DFT results

With GGA-PBEsol, we obtain for rhombohedral HfTi$_3$O$_8$ in R$\bar{3}$m, No. 166 (on the lattice of HfZr3O8) an electron effective mass of 1.22 m_e. With GGA-PBEsol, we obtain for trigonal SrBiSbO$_6$ in P312, No. 149 (at 10 GPa) an electron effective mass of 0.41 m_e. With LDA, we obtain for tetragonal BaSrTi$_2$O$_6$ in P4/mmm, No. 123 (+0.75% biaxial strain in the (001) plane) an electron effective mass of 0.54 m_e. Calculations on trigonal HfSiC$_2$ in P3m1, No. 156 with GGA-PBE yield an electron effective mass of 0.57 m_e.